Simulation summary

## triclinic Ga2MgSeSTe2 in P1
DFT (r2SCAN) results
mean nearest-neighbour (NN) distance of selenium for a coordination number of 3: 2.499 angstrom